First-principles data

DFT (r2SCAN) gives a neutral Hg vacancy defect (site 1 of 3) in ordered Hg0.375Zn0.625S in Pm (32-atom cell, chemical potentials of the pure elements) a defect formation enthalpy ΔHf of 2.69 eV.
DFT (r2SCAN) predicts that a N substitutional on O (site 2 of 2) in LiLa2AuO2Te2 in P-4m2 (1/8 substitution) has a lattice constant a of 4.239 Å, a unit-cell edge length c of 9.813 Å, a mean dopant-site bond length (CN = 4) of 2.360 Å and a relative change in volume per atom of 1.210 %.
r²SCAN+D3(BJ)-ATM gives a Sn substitutional on Pt in Cu3Au-type VPt3 (1/24 substitution) an electronic density of states near the Fermi level (within about 0.4 eV) of 0.789 states/eV per atom, a spin polarisation near the Fermi level of 67.46 %, a net spin magnetisation per cell of 13.34 Bohr magnetons and a maximum local spin moment of 1.884 Bohr magnetons.
DFT (r2SCAN) predicts that LaAl2Si2 in I4/mmm has a lattice constant a of 4.145 Å and a unit-cell edge length c of 11.21 Å.
r²SCAN+SOC gives a Ge substitutional on In (site 2 of 2) in Pd12AuIn3 in P4/mmm (1/6 substitution) an electronic density of states near the Fermi level (within about 0.4 eV) of 0.735 states/eV per atom.
hybrid DFT (HSE06) predicts that a Se substitutional on P in paraelectric SnPS3 (1/8 substitution) has a net spin magnetisation per cell of 1 Bohr magnetons and a maximum local spin moment of 0.365 Bohr magnetons.
DFT (PBEsol) gives the (10-10) facet of MgAu2AgAl2 in P-3m1 (11.6 Å thick layer) a surface energy σ of 1.29 J m-2.
DFT (r2SCAN) gives Pb substituting for Cu in MgCu2GeTe4 in I-42m (1 in 10) (remark: doubtful) a substitution energy of 0.84 eV.
MACE-MPA-0 (machine-learned potential) gives the (1 0 0) facet of Ti5IrGa2 in I4/mmm (4.5 Å thick layer) a surface energy σ of 1.58 J m-2.
hybrid DFT (HSE06) gives La3ZnO6 in Cmc21 an electronic density of states near the Fermi level (within about 0.4 eV) of 0.675 states/eV per atom.
DFT (r2SCAN) predicts that substitutional Al in Rh in Fm-3m (1/27 substitution) has a lattice constant a of 3.799 Å, a mean dopant-site bond length (CN = 12) of 2.665 Å and a relative change in volume per atom of -0.053 %.
DFT (r2SCAN) gives Sc2AuAg3 in P4mm an electronic density of states near the Fermi level (within about 0.4 eV) of 0.375 states/eV per atom.
MS-PBEl predicts that a Ni substitutional on Ti in α2-Ti3Al (1/18 substitution) (remark: doubtful: it includes the strain energy of another functional's geometry) has a substitution energy of 0.42 eV.
r²SCAN+SOC predicts that MgZrPdCu in F-43m has an electronic density of states near the Fermi level (within about 0.4 eV) of 0.630 states/eV per atom.
HSE12s predicts that the (0 0 1) facet of Rh2Ni3 in Immm (19.2 Å thick layer) (remark: doubtful: the cells may be in different spin or electronic states, so their differences needn't come from the stated change) has a WF of 4.11 eV.
r²SCAN+SOC gives the (1 0 0) facet of ordered Y2Si0.5Ge0.5S in I-4m2 (14.1 Å thick layer) an electronic density of states near the Fermi level (within about 0.2 eV) of 0.179 states/eV per atom.